Calculated properties

- dissociation of cyclo[CH(CH₂CH₃)CH₂CH₂CH₂CH₂]* into cyclo[C(CH₂CH₃)CH₂CH₂CH₂CH₂]* and H* on the Si-terminated IrSi(011) surface (axes b < a < c): rev-vdW-DF2 (remark: this method missed its lab check) energy barrier for the surface reaction from the adsorbed initial state 1.18 eV, transition-state energy referenced to the vapor-phase reactant 0.50 eV
- the reaction HI* → H* + I* on Si-terminated TiSi(210) (axes b < c < a): optB88-vdW//rev-vdW-DF2 (remark: the same calculation in rev-vdW-DF2 missed its lab check; the saddle is mainly another motion than the bond's breaking) energy barrier for the surface reaction from the adsorbed initial state 0.14 eV, transition-state energy referenced to the vapor-phase reactant -0.55 eV
- splitting of chemisorbed WI₄ into adsorbed WI₃ and an iodine adatom on Si-terminated WSi₂(112) with the tetragonal structure: rev-vdW-DF2 (remark: this method missed its lab check; the surface itself rearranges) energy barrier for the surface reaction from the adsorbed initial state 0.06 eV
- the reaction Al(iPr-amd)(CH3)* → Al(iPr-amd)* + CH3* on Al-terminated θ-CuAl2(001), iPr-amd: N,N'-diisopropylacetamidinate: r2SCAN+rVV10//rev-vdW-DF2 (remark: the same calculation in rev-vdW-DF2 missed its lab check) energy barrier for the surface reaction from the adsorbed initial state 0.86 eV
- CH₃OH* → CH₃O* + H* on Rh(111) precovered with 6.0 CO/nm², 1.01 nm² cell: RPBE//rev-vdW-DF2 energy barrier for the surface reaction from the adsorbed initial state 1.19 eV, reverse activation energy relative to the separately adsorbed products 1.01 eV, ΔETS relative to the clean surface (gas-phase reference for both) 0.04 eV
- surface reaction SiClI₂_ads → SiI₂_ads + Cl_ads on CoSi₂(110), Co/Si termination: RPBE//rev-vdW-DF2 energy barrier for the surface reaction from the adsorbed initial state 0.37 eV
- dissociation of adsorbed BNB into adsorbed BN and B on Ir(211): optB88-vdW//rev-vdW-DF2 (remark: the same calculation in rev-vdW-DF2 missed its lab check) energy barrier for the surface reaction from the adsorbed initial state 1.34 eV
- decomposition of the PH adsorbate to H and P adatoms on silicon-terminated NiSi₂(111): RPBE//rev-vdW-DF2 energy barrier for the surface reaction from the adsorbed initial state 0.15 eV
- *RuO₃ → *RuO₂ + *O on Ru(0001) predosed with oxygen to 9.8 atoms nm⁻², 1.02 nm² cell: r2SCAN+rVV10//rev-vdW-DF2 (remark: the same calculation in rev-vdW-DF2 missed its lab check on clean surfaces' barriers) energy barrier for the surface reaction from the adsorbed initial state 0.49 eV, reverse activation energy relative to the separately adsorbed products 0.68 eV, ΔETS relative to the clean surface (gas-phase reference for both) 1.76 eV
- surface decomposition of CH₂CCHCCH* to CHCCHCCH* + H* on the Al termination of RuAl(100): RPBE//rev-vdW-DF2 energy barrier for the surface reaction from the adsorbed initial state 1.06 eV, transition-state energy referenced to the vapor-phase reactant -0.72 eV
- surface reaction IrF₄_ads → IrF₃_ads + F_ads on IrAl(110), Al/Ir termination: RPBE//rev-vdW-DF2 (remark: the saddle has no imaginary mode on a rigid slab; further bonds break past the saddle) energy barrier for the surface reaction from the adsorbed initial state 0.59 eV
- the reaction SiCl2N(CH3)2* → SiClN(CH3)2* + Cl* on Si-terminated NbSi2(10-12): optB88-vdW//rev-vdW-DF2 (remark: the same calculation in rev-vdW-DF2 missed its lab check) energy barrier for the surface reaction from the adsorbed initial state 0.56 eV
- Ti(C₂H₅)F₃(ads) → TiF₃(ads) + C₂H₅(ads) on γ-TiAl(110) with Al termination: RPBE//rev-vdW-DF2 energy barrier for the surface reaction from the adsorbed initial state 0.97 eV
- MoCl₅* → MoCl₄* + Cl* on Mo(110) precovered with 7.1 CH₃/nm², 1.12 nm² cell: RPBE//rev-vdW-DF2 (remark: the layer rearranges into a higher form than its reference, and a lower one may exist; the reactant is unbound in this method, so this means little) energy barrier for the surface reaction from the adsorbed initial state 0.29 eV
- surface reaction Si(CH₃)₃_ads → Si(CH₃)₂_ads + CH₃_ads over Cu(111): optB88-vdW//rev-vdW-DF2 (remark: the same calculation in rev-vdW-DF2 missed its lab check; only an estimate, as no saddle converged) energy barrier for the surface reaction from the adsorbed initial state 1.15 eV
- splitting of chemisorbed SiF₂I into adsorbed SiF₂ and an iodine adatom on Si-terminated MoSi₂(112) with the tetragonal structure: r2SCAN+rVV10//rev-vdW-DF2 (remark: the same calculation in rev-vdW-DF2 missed its lab check; further bonds break past the saddle) energy barrier for the surface reaction from the adsorbed initial state 0.64 eV
- CH₃N(CH)CH₃(ads) → N(CH₃)₂(ads) + CH(ads) on mixed-terminated (Al/Ni) NiAl(110): optB88-vdW//rev-vdW-DF2 (remark: the same calculation in rev-vdW-DF2 missed its lab check) energy barrier for the surface reaction from the adsorbed initial state 0.91 eV
- dissociation of adsorbed SiH into adsorbed H and Si on the Ni/Si-terminated NiSi(111) surface: optB88-vdW//rev-vdW-DF2 (remark: the same calculation in rev-vdW-DF2 missed its lab check) energy barrier for the surface reaction from the adsorbed initial state 0.62 eV
- reaction Ti(CH3)2Cp2* → Ti(CH2)(CH3)Cp2* + H* on Si-terminated C49-TiSi2(021) (axes a < c < b): optB88-vdW//rev-vdW-DF2 (remark: the same calculation in rev-vdW-DF2 missed its lab check) energy barrier for the surface reaction from the adsorbed initial state 1.29 eV, transition-state energy referenced to the vapor-phase reactant -0.01 eV
- decomposition of surface-bound Al(C₂H₅)₃Cl to surface-bound Al(C₂H₅)₂Cl and C₂H₅ on aluminum-terminated Al₃Ta(110): r2SCAN+rVV10//rev-vdW-DF2 (remark: the same calculation in rev-vdW-DF2 missed its lab check; only an estimate, as no saddle converged) energy barrier for the surface reaction from the adsorbed initial state 0.53 eV
- decomposition of surface-bound CH₃NH to surface-bound CH₃ and NH on silicon-terminated Mo₃Si(110): RPBE//rev-vdW-DF2 energy barrier for the surface reaction from the adsorbed initial state 2.12 eV
- decomposition of SiHCl₃* to SiCl₃* + H* over Co/Si-terminated CoSi(100) in the presence of preadsorbed atomic oxygen (7.7 atoms/nm²), 1.17 nm² cell: RPBE//rev-vdW-DF2 (remark: the surface itself rearranges; the layer rearranges into a lower form than its reference; an adsorbed state may be short-lived; it may split as it lands; the layer has a lower arrangement that the search missed; counts from the reactant's rearranged layer; the barrier may be too low, as DFT didn't follow the whole path; the reactant is unbound in this method, so this means little) energy barrier for the surface reaction from the adsorbed initial state 0.73 eV
- reaction AlH2(Cp)* → AlH2* + (Cp)* on Al/Co-terminated CoAl(110): optB88-vdW//rev-vdW-DF2 (remark: the same calculation in rev-vdW-DF2 missed its lab check; the program warned about an electronic state) energy barrier for the surface reaction from the adsorbed initial state 0.62 eV, transition-state energy referenced to the vapor-phase reactant -2.96 eV
- reaction SiH3Cl* → SiH3* + Cl* on Si-terminated ZrSi2(021) (axes c < a < b): rev-vdW-DF2 (remark: this method missed its lab check; DFT didn't follow the whole path) energy barrier for the surface reaction from the adsorbed initial state 0.14 eV, transition-state energy referenced to the vapor-phase reactant -0.36 eV
- formation of CH₂CCH₂* and H* from CH₃CCH₂* on the Mo/N-terminated β-Mo₂N(001) slab: optB88-vdW//rev-vdW-DF2 (remark: the same calculation in rev-vdW-DF2 missed its lab check) energy barrier for the surface reaction from the adsorbed initial state 0.26 eV
- dissociation of adsorbed CO into C and O adatoms on the Al-terminated Al₃Ti(110) surface: optB88-vdW//rev-vdW-DF2 (remark: the same calculation in rev-vdW-DF2 missed its lab check) energy barrier for the surface reaction from the adsorbed initial state 0.58 eV, transition-state energy referenced to the vapor-phase reactant -0.64 eV